1. HgMg3Se4 [Pmn2_1]: r²SCAN+rVV10 mh* along a 1.1 m_e, hole mass parallel to the c-axis 2.0 m_e, hole effective mass along the b axis 2.2 m_e
2. ThLaRb2S4 [P2/m]: r²SCAN+rVV10 CIELAB lightness L* 42, colour parameter a* 11, yellowness (b*) -2, chroma (C*ab) 11